Simulation summary

| formula | system | theory | remark | result |
|---|---|---|---|---|
| pair of neutral O and Xe atoms in vacuum | zero of energy at infinitely separated atoms, lowest electronic state obtained | scalar-relativistic PBE0 | not checked against measurements | pair potential V(r) at r = 0.2 Å 7902.7 eV; pair potential V(r) at r = 0.25 Å 4871.7 eV; pair potential V(r) at r = 0.3 Å 3216.3 eV; pair potential V(r) at r = 0.35 Å 2242.0 eV; pair potential V(r) at r = 0.4 Å 1611.9 eV; pair potential V(r) at r = 0.45 Å 1173.1 eV |
| pair of neutral H and Au atoms in vacuum | zero of energy at infinitely separated atoms, lowest electronic state obtained | scalar-relativistic r2SCAN | not checked against measurements | pair potential V(r) at r = 0.7 Å 38.87 eV; pair potential V(r) at r = 0.8 Å 20.85 eV; pair potential V(r) at r = 0.9 Å 10.44 eV; pair potential V(r) at r = 1 Å 4.289 eV; pair potential V(r) at r = 1.1 Å 0.651 eV; pair potential V(r) at r = 1.2 Å -1.452 eV |
| C40 TaSi2(0001) / 4 atomic planes of hcp Ru(0001) / C40 TaSi2(0001) junction | lowest layer listed first, matched at 1:3:1 surface cells, strain within 1.3%, close-packed rows parallel | RPBE | the same calculation in r2SCAN missed its lab check; an idealized interface; a lower structure may exist | Wad of the Ru/upper TaSi2 interface 4.45 J m-2 |
| amorphous InGaZnO4 (cooled at 3 K/ps) | O atom (bonded to 1 In, 1 Ga and 1 Zn at 1.86 to 2.13 Å), defect-free, quenched sample 4 | r2SCAN | such values missed their lab check; a learned potential made the glass; the sign means little, as η is near 1 | C_Q(¹⁷O) 2.87 MHz; electric field gradient asymmetry parameter 0.96 |